1. TiO2–ZrO2–Ta2O5–Al2O3 glass (44.2 mol% TiO2, 33.1 mol% ZrO2, 14.7 mol% Ta2O5, 8 mol% Al2O3): r2SCAN+rVV10 (remark: a learned potential made the glass) material density 5.430 g/cm3, Young modulus 117.526 GPa, average cation coordination number 5.745, mean bond length ⟨d⟩ 1.993 Å, E_form -3.308 eV per atom
2. HfO2-Al2O3-La2O3 glass (molar ratio 88.3:8.4:3.4): r2SCAN+rVV10 (remark: a learned potential made the glass) material density 8.516 g/cm3, Young modulus 139.082 GPa, average cation coordination number 6.163, mean bond length ⟨d⟩ 2.108 Å, E_form -3.670 eV per atom